DFT results

amorphous Al2O3 with 7.2 OH per nm², reaction C6H6O3P* + H* → C6H6 + HO3P* at a full inhibitor layer of phenylphosphonic acid (bound by PhPO3H2 + OH* → PC6H6O3* + H2O; 3.6 per nm²), 1.11 nm² cell by transition-state theory on optB88-vdW//r2SCAN+rVV10 (remark: r2SCAN+rVV10 missed its lab check on layers' densities and losses; a higher saddle may lie on the way; one patch of a glass that a learned potential made; the slab has a lower form) → Arrhenius E$_{a}$ of the forward reaction at 250 °C 2.64 eV, 250 °C rate constant in the forward direction, as log10(k/s⁻¹) -12.3, lg(k$_{rev}$/s⁻¹), T = 250 °C -16.0
OH-terminated amorphous SiO$_{2}$ (4.1 OH nm⁻²), reaction C5H13O2Si* + H* → C3H8 + C2H6O2Si* at a full inhibitor layer of trimethoxy(propyl)silane (bound by Si(nPr)(OMe)3 + H* → SiC5H13O2* + CH4O; 2.8 per nm²), simulation cell cross-section 1.45 nm² by transition-state theory on rev-vdW-DF2//r2SCAN+rVV10 (remark: r2SCAN+rVV10 missed its lab check on layers' densities and losses; a higher saddle may lie on the way; one patch of a glass that a learned potential made; the slab has a lower form) → Arrhenius E$_{a}$ of the forward reaction at 250 °C 2.44 eV, 250 °C rate constant in the forward direction, as log10(k/s⁻¹) -10.9, lg(k$_{rev}$/s⁻¹), T = 250 °C -19.7
a-Si$_{3}$N$_{4}$ with 4.3 NH$_{2}$/nm² and 4.3 NH/nm², reaction CH3O3S* + H* → MeSO3H at a full inhibitor layer of methanesulfonic acid (bound by MeSO3H + NH2* → CH3SO3* + NH3; 3.4 per nm²), simulation cell cross-section 1.16 nm² by transition-state theory on ωB97M-V//r2SCAN+rVV10 (remark: r2SCAN+rVV10 missed its lab check on layers' densities and losses; a lower path may exist; its edge-sharing tetrahedra may be unusually reactive; one patch of a glass that a learned potential made; the slab has a lower form) → Arrhenius E$_{a}$ of the forward reaction at 250 °C 3.27 eV, 250 °C rate constant in the forward direction, as log10(k/s⁻¹) -17.9, lg(k$_{rev}$/s⁻¹), T = 250 °C 12.1
clean Ru(0001), reaction C6H13S* → C6H12 + SH* at a full inhibitor layer of hexanethiol (bound by HexSH → C6H13S* + ½ H2; 5.7 per nm²), simulation cell cross-section 1.57 nm² by transition-state theory on optB88-vdW//r2SCAN+rVV10 (remark: r2SCAN+rVV10 missed its lab check on layers' densities and losses; a lower path may exist; with estimated vibrations) → Arrhenius E$_{a}$ of the forward reaction at 250 °C 1.57 eV, 250 °C rate constant in the forward direction, as log10(k/s⁻¹) -1.9, lg(k$_{rev}$/s⁻¹), T = 250 °C 10.2